Simulation summary

[rev-vdW-DF2] H-transfer step from adsorbed CH2C(O)CC(CH)O to the Mo(110) surface, CH2C(O)CC(CH)O* → CH2C(O)CC(C)O* + H* (remark: this method missed its lab check): activation barrier from the adsorbed reactant = 0.79 eV
[rev-vdW-DF2] decomposition of adsorbed Co(CH3)Cl to adsorbed CoCl and adsorbed CH3 on Al/Co-terminated CoAl(110) (remark: this method missed its lab check): activation barrier from the adsorbed reactant = 0.13 eV
[r2SCAN+rVV10//rev-vdW-DF2] CH3CHCH2(a) → CH3CHCH(a) + H(a) on the Si-terminated (10-12) face of NbSi2 (remark: the same calculation in rev-vdW-DF2 missed its lab check): activation barrier from the adsorbed reactant = 0.93 eV, energy of the transition state relative to the gas-phase reactant = -0.34 eV
[r2SCAN+rVV10//rev-vdW-DF2] the reaction SiClOCH(CH3)2* → CH3CH(CH3)O* + SiCl* on Si-terminated C54-TiSi2(111) (remark: the same calculation in rev-vdW-DF2 missed its lab check): activation barrier from the adsorbed reactant = 0.77 eV
[RPBE//rev-vdW-DF2] reaction Ir(Cp)* → Ir* + (Cp)* on Ir(111) (remark: DFT didn't follow the whole path): activation barrier from the adsorbed reactant = 1.90 eV
[rev-vdW-DF2] H abstraction from adsorbed AlH3(N(CH3)3), giving AlH2(N(CH3)3)* + H*, on Al-terminated Al3Ta(110) (remark: this method missed its lab check; the saddle is mainly another motion than the bond's breaking; the top lies below the separated reactants or products): activation barrier from the adsorbed reactant = 0.12 eV, energy of the transition state relative to the gas-phase reactant = -1.48 eV
[r2SCAN+rVV10//rev-vdW-DF2] dissociation of surface-bound cyclo[CH2CH2CH2CH2CH2CH] into cyclo[CH2CH2CH2CH2CHCH]* and H* on Mo3Si(110) terminated by Si (remark: the same calculation in rev-vdW-DF2 missed its lab check): activation barrier from the adsorbed reactant = 1.27 eV
[optB88-vdW//rev-vdW-DF2] surface reaction AlH(CH3)2Cl_ads → Al(CH3)2Cl_ads + H_ads on NiAl(110), Al/Ni termination (remark: the same calculation in rev-vdW-DF2 missed its lab check; the saddle is mainly another motion than the bond's breaking): activation barrier from the adsorbed reactant = 0.09 eV
[RPBE//rev-vdW-DF2] reaction AlH3(N(CH3)3)* → AlH3* + N(CH3)3* on Al-terminated γ-TiAl(110): activation barrier from the adsorbed reactant = 0.82 eV, energy of the transition state relative to the gas-phase reactant = -0.22 eV
[rev-vdW-DF2] dissociation of CO2* into CO* and O* on N-terminated ε-TaN(10-11) (remark: this method missed its lab check): activation barrier from the adsorbed reactant = 0.12 eV, energy of the transition state relative to the gas-phase reactant = -2.45 eV
[rev-vdW-DF2] dissociation of surface-bound cyclo[CH2CH2CH2CH2CH2] into cyclo[CH2CH2CH2CH2CH]* and H* on NiSi2(111) terminated by Si (remark: this method missed its lab check): activation barrier from the adsorbed reactant = 1.41 eV, energy of the transition state relative to the gas-phase reactant = 1.01 eV
[r2SCAN+rVV10//rev-vdW-DF2] reaction Ru(acac)3* → Ru(CH3C(O)CC(CH3)O)(acac)2* + H* on Ru/Si-terminated CsCl-type RuSi(110), acac: acetylacetonate (remark: the same calculation in rev-vdW-DF2 missed its lab check; the barrier may be too low, as DFT didn't follow the whole path): activation barrier from the adsorbed reactant = 0.92 eV, energy of the transition state relative to the gas-phase reactant = -0.48 eV
[rev-vdW-DF2] reaction Rh(CH2CHCHCH2)(Cp)* → Rh(cyclo[CCHCHCHCH])(CH2CHCHCH2)* + H* on Rh(111) (remark: this method missed its lab check): activation barrier from the adsorbed reactant = 0.54 eV, energy of the transition state relative to the gas-phase reactant = -2.30 eV
[RPBE//rev-vdW-DF2] the reaction cyclo[C(O)CH2CH2CHCHCH2CH2CH]* → cyclo[C(O)CH2CHCHCHCH2CH2CH]* + H* on Cu(111): activation barrier from the adsorbed reactant = 1.50 eV
[rev-vdW-DF2] the reaction CHOH* → CH* + OH* on Si-terminated ZrSi2(021) (axes c < a < b) (remark: this method missed its lab check): activation barrier from the adsorbed reactant = 0.84 eV
[optB88-vdW//rev-vdW-DF2] reaction SiCl2OC(CH3)(CHC(CH3)(O))* → SiClOC(CH3)(CHC(CH3)(O))* + Cl* on Ni/Si-terminated NiSi(010) (axes b < a < c) (remark: the same calculation in rev-vdW-DF2 missed its lab check): activation barrier from the adsorbed reactant = 0.05 eV
[r2SCAN+rVV10//rev-vdW-DF2] reaction Al(CH3CH(CH2)CH3)2(N(CH3)2)* → Al(CH3CH(CH2)CH3)(N(CH3)2)* + CH3CH(CH2)CH3* on Al/Sc-terminated Al3Sc(111) (remark: the same calculation in rev-vdW-DF2 missed its lab check): activation barrier from the adsorbed reactant = 0.52 eV, energy of the transition state relative to the gas-phase reactant = -1.53 eV
[r2SCAN+rVV10//rev-vdW-DF2] SiBr3I(a) → SiBr3(a) + I(a) on the Si-terminated (10-12) face of TaSi2 (remark: the same calculation in rev-vdW-DF2 missed its lab check): activation barrier from the adsorbed reactant = 0.25 eV, energy of the transition state relative to the gas-phase reactant = -0.30 eV
[optB88-vdW//rev-vdW-DF2] decomposition of adsorbed CCHC(C)O to adsorbed CCHCO and adsorbed atomic carbon on the Ru(10-15) surface (remark: the same calculation in rev-vdW-DF2 missed its lab check): activation barrier from the adsorbed reactant = 1.25 eV
[optB88-vdW//rev-vdW-DF2] hydrogen transfer from adsorbed CH3OH to the Si-terminated (10-11) surface of hexagonal MoSi2 to form adsorbed CH3O (remark: the same calculation in rev-vdW-DF2 missed its lab check): activation barrier from the adsorbed reactant = 0.38 eV, energy of the transition state relative to the gas-phase reactant = -0.26 eV
[rev-vdW-DF2] the reaction BO* → B* + O* on Si-terminated PtSi(011) (axes b < a < c) (remark: this method missed its lab check): activation barrier from the adsorbed reactant = 2.53 eV
[r2SCAN+rVV10//rev-vdW-DF2] AlH3(a) → AlH2(a) + H(a) on the Al-terminated (100) face of RuAl (remark: the same calculation in rev-vdW-DF2 missed its lab check): activation barrier from the adsorbed reactant = 1.09 eV, energy of the transition state relative to the gas-phase reactant = -1.59 eV
[rev-vdW-DF2] reaction AlCpCl* → Al(Cp)* + Cl* on Al/Rh-terminated RhAl(110) (remark: this method missed its lab check): activation barrier from the adsorbed reactant = 0.66 eV
[r2SCAN+rVV10//rev-vdW-DF2] the reaction CH3C(O)CHC(CH2)O* → CH3CCHC(CH2)O* + O* on Sc/Si-terminated ScSi(010) (axes c < a < b) (remark: the same calculation in rev-vdW-DF2 missed its lab check; the program warned about an electronic state; the surface itself rearranges): activation barrier from the adsorbed reactant = 1.47 eV